Computed values

SnGe2Se2Te in Cmc21, #36, (110) surface plane, 17.1 Å film | HLE17 | electron affinity: 4.32 eV
BaBi2O6 in P-31m, #162, (10-11) surface plane, 3.7 Å film | DFT (LDA) | electron affinity: 5.45 eV
ordered In0.4Ga0.4Al0.2N in C2, #5, (100) surface plane, 11.1 Å film | DFT-HSE06 | electron affinity: 3.24 eV
CaLa2ZrO6 in R-3, #148, (10-10) surface plane, 5.2 Å film | HISS+SOC | electron affinity: 1.52 eV